[r²SCAN + Boltzmann transport with a constant mean free path] body-centered cubic Sr, r2SCAN structure (remark: this method missed its lab check; the bands' parts of the mean Hall coefficient nearly cancel, so unequal scattering could change even its sign): Hall carrier concentration nH at 295 K (from the magnitude of the mean RH) = 6.02 ×10²² cm⁻³, Hall-effect mobility at 295 K per nm of carrier mean free path = 0.402 cm²/(V s)